r2SCAN predicts that the (11$\bar{2}$1) face of ZrNiAl-type LaPtSn (remark: on the PtSn side of (11−21), with the saddle 0.57 eV below the gas) has a barrier to splitting gaseous H2O in r2SCAN of 0.00 eV.